Calculated properties

We ran DFT-r2SCAN on the complex formed by a substitutional Hf impurity at the Si site and Cu in an interstitial position in α-quartz silica (#154) (charge +1, atom: Cu with 4 O at 2.05 to 2.14 Å, part of the defect) and found that its Cu Bader charge q (ground state) is 0.73 e.

We ran r2SCAN on r2SCAN+rVV10 geometries on a surface Cu atom (bonded to 9 Cu, and to Mo of the adsorbate; 0.1 Å below the adsorbate-free surface's top heavy atom; Cu-Cu 2.45 to 2.58 Å, Cu-adsorbate Mo 3.07 Å) beside the adsorbed product of the step MoO2Cl2 → MoOCl2* + O* on bare Cu(111) (coverage 1.14 per nm²) (remark: not fully relaxed in its magnetic state; the product may have lower forms) and found that its ground-state q_Bader(Cu) is -0.04 e and its Bader atomic charge q(Cu) in the core-hole final state, hole charge counted is 0.44 e.